Calculations on CsF$_{6}$NaZr in Cmc2$_{1}$ with DFT (r2SCAN) yield a volume of 19 Å³ per atom.
Calculations on Cr3Pt in Pm-3n with DFT (PBE) yield a density of 10.95 g/cm³, an energy above competing phases of 98 meV/atom, a cohesive energy of 4.54 eV/atom and a states at Fermi level of 0.65 per eV per atom.
With DFT (r2SCAN), we obtain for Cr$_{8}$CuLi$_{3}$Se$_{16}$ in P$\bar{4}$m2 a formation energy of -0.9 eV per atom.
Calculations on AuCoO$_{2}$ in R$\bar{3}$m with hybrid DFT (HSE06) yield a bulk modulus in HSE06 of 214 GPa, a shear modulus in HSE06 of 83 GPa and a Young's modulus in HSE06 of 221 GPa.
Calculations on Cl$_{2}$O$_{5}$Rh$_{2}$Sr$_{3}$ in I4/mmm with DFT (r2SCAN) yield a volume of 16 Å³ per atom.
With DFT (r2SCAN), we obtain for Be$_{2}$Fe$_{5}$P in I4/mcm a volume of 10 Å³ per atom.
With r²SCAN+rVV10, we obtain for TlI in Cmcm a density of 7.20 g/cm³, an energy above competing phases of -172 meV/atom and a cohesive energy of 2.63 eV/atom. When it is measured, the density is 7.1 g/cm³ (yellow rhombic) and the cohesive energy is 2.1 eV per atom.
Calculations on RbKPb2S3 in Cc with r²SCAN+rVV10 yield a magnetic moment of 0.0 μB per atom.
With r²SCAN+rVV10, we obtain for FeRbTe$_{2}$ in C2/m a formation energy of -0.6 eV per atom.
With DFT (PBE), we obtain for La$_{5}$Mg$_{3}$ in Cmmm a shear modulus of 12 GPa and a Young's modulus of 32 GPa.
With DFT (r2SCAN), we obtain for CsF$_{6}$InPd in F$\bar{4}$3m a volume of 18 Å³ per atom.
Calculations on Bi$_{3}$Ti$_{2}$Zr$_{3}$ in P6$_{3}$/mcm with DFT (r2SCAN) yield a formation energy of -0.3 eV per atom.
Calculations on B$_{2}$Fe$_{3}$Ta in P6/mmm (non-spin-polarized) with DFT (r2SCAN) yield a shear modulus of 166 GPa and a Young's modulus of 422 GPa.
With HSEsol, we obtain for AsNaZn in P4/nmm a calculated band gap of 1.2 eV.
Calculations on CsMo3S3 in P63/m with DFT (r2SCAN) yield a density of 5.05 g/cm³, an energy above competing phases of -64 meV/atom and a cohesive energy of 4.75 eV/atom.
Calculations on Ag2F5 in P4/m with DFT (r2SCAN) yield an energy to give off F2 of 1.57 eV per molecule and a mass that the first step gives off as F2 of 6.1 %.